{"formula": "trigonal Mo₂SSe₂Te", "sg": "P3m1, No. 156", "case": "+1.5% equibiaxial strain in (0001)", "xc": "GW (G0W0@LDA)", "remark": "doubtful", "theoretical VBM–CBM gap [eV]": 0.71}